First-principles data

r2SCAN predicts that NdMg2Ag (Fm-3m) has a Fermi-level DOS projected onto Nd 5d orbitals (per eV per Nd atom) of 0.98 and a Fermi-level DOS projected onto Ag 4d orbitals (per eV per Ag atom) of 0.060.
r2SCAN+rVV10 shifted to the HSE06 gap predicts that monoclinic Cl$_3$Er (C2/m, monoclinic) (remark: 4f levels left out) has a photon energy hν at the 1 per micron onset of direct absorption of 6.41 eV, a calculated absorption threshold measured from the band-gap energy of 0.36 eV, a photon energy hν at the 10 per micron onset of direct absorption of 6.64 eV, an absorption coefficient at 589 nm from direct transitions of 0.00 per μm and a theoretical maximum power conversion efficiency of a 0.5 μm thick solar cell from direct absorption of 0.0 %.